Calculated properties

Q: What does HSE06+D3 give for SrBiO2Cl (space group Cmcm)?
A: The atomic volume is 19 Å³ per atom.

Q: What does r²SCAN give for Mn3GaC (space group Pm-3m)?
A: The formation energy is -0.2 eV/atom.

Q: What does r²SCAN give for Re2Rh (space group Cmcm)?
A: The magnetization M is 0.0 μ_B/atom.

Task: estimate the r²SCAN result for MgAuIn (space group Pnma).
Answer: magnetization M 0.0 μ_B/atom

Task: estimate the r²SCAN result for CaPdGa2 (space group Cmcm).
Answer: formation energy -0.7 eV/atom

Task: estimate the HSE result for MnCrNbO6 (space group P312).
Answer: calculated minimum direct energy gap 2.26 eV

Q: What does GGA-PBE give for Ce3HgN (space group Pm-3m)?
A: The formation energy is -0.7 eV/atom.

Task: estimate the HSE result for MoO(OH) (space group P21).
Answer: formation energy -1.4 eV/atom

Task: estimate the r²SCAN result for ScThTe2 (space group P63/mmc).
Answer: atomic volume 29 Å³ per atom

Q: What does r²SCAN give for LiZn4As3 (space group R-3m)?
A: The calculated density is 5.38 g/cm3, the formation energy with respect to competing phases is 29 meV per atom and the cohesive energy (E_coh) is 2.35 eV/atom.

Q: What does HSE give for AgScSe2 (space group R-3m)?
A: The calculated bandgap is 1.6 eV.

Q: What does DFT (HSE06) give for Ag3Ni2F7 (space group C2/m) (start: HSE06)?
A: The HSE06 starting-point band gap for G0W0 is 2.54 eV.

Task: estimate the r²SCAN result for Re2FeSi (space group Fm-3m).
Answer: max. atomic moment 2.56 μB, saturation magnetisation μ_0M_s 0.00 T, magnitude of the spin polarisation of the Fermi-level density of states 0.0 % and FM stabilisation energy against the most favourable competing order -6.8 meV per magnetic atom

Q: What does r2SCAN+rVV10 give for RbVSe2 (space group Fddd) (NM calculation)?
A: The atomic volume is 29 Å³ per atom.

Task: estimate the r²SCAN result for CsCdSb (space group P63/mmc).
Answer: atomic volume 41 Å³ per atom

Q: What does HSE give for NaAuO2 (sodium aurate) (space group C2/m)?
A: The calculated minimum direct energy gap is 3.42 eV.